{"compound": "AgBSe₂", "space_group": "Cc", "system": "pressurized to 8 GPa", "method": "HSE06", "remark": "doubtful; without LO-TO splitting", "highest phonon wavenumber at q = 0 (without LO–TO splitting) [cm^-1]": 710}
{"compound": "L12 Ni₃Mn", "system": "+1.6% isotropic strain within the (001) plane", "method": "HSE12s", "remark": "doubtful; without LO-TO splitting", "highest phonon wavenumber at q = 0 (without LO–TO splitting) [cm^-1]": 272}
{"compound": "IrNb", "space_group": "P4/mmm", "system": "uniaxially strained by -1.5% along [100], zero transverse strain", "method": "LDA", "remark": "without LO-TO splitting", "highest phonon wavenumber at q = 0 (without LO–TO splitting) [cm^-1]": 220}
{"compound": "AuAgPt₂", "space_group": "P2/m", "method": "r2SCAN", "remark": "without LO-TO splitting", "highest phonon wavenumber at q = 0 (without LO–TO splitting) [cm^-1]": 196}
{"compound": "Al₂AuCuS₄", "space_group": "I4̄", "method": "PBEsol", "remark": "without LO-TO splitting", "highest phonon wavenumber at q = 0 (without LO–TO splitting) [cm^-1]": 450}
{"compound": "CuSnS₂", "space_group": "Pmna", "method": "PBEsol", "remark": "without LO-TO splitting", "highest phonon wavenumber at q = 0 (without LO–TO splitting) [cm^-1]": 294}
{"compound": "GaLi₂O₂F", "space_group": "P3̄m1", "method": "PET-OMAD-S (machine-learned potential)", "remark": "without LO-TO splitting", "highest phonon wavenumber at q = 0 (without LO–TO splitting) [cm^-1]": 616}
{"compound": "Hf₂S", "space_group": "P6₃/mmc", "system": "+1.2% axial strain in the [112̄0] direction", "method": "HSE06", "remark": "without LO-TO splitting", "highest phonon wavenumber at q = 0 (without LO–TO splitting) [cm^-1]": 324}